DFT results

Calculations on an In atom (neighbours O at 2.01, 2.06, 2.14, 2.26, 2.36 and 2.51 Å; nearest metal Ga at 3.01 Å; 5.23 Å from the defect) at an O vacancy (charge +1; the missing O was bonded to 2 Ga and 1 Zn; nearest metals Ga at 1.8 Å, Ga at 2.0 Å, Zn at 2.5 Å, Zn at 3.1 Å and In at 3.3 Å) in amorphous InGaZnO4 quenched at 270 K/ps with LAK on r2SCAN geometries (remark: not checked against measurements; a learned potential made the glass; the isotropic part lacks core polarization; this form is never the stable one in HSE06) yield an isotropic ¹¹⁵In hyperfine coupling of 32.0 MHz, a principal ¹¹⁵In hyperfine value (smallest in size) of 30.9 MHz, a principal ¹¹⁵In hyperfine value (middle in size) of 31.2 MHz and a principal ¹¹⁵In hyperfine value (largest in size) of 33.9 MHz.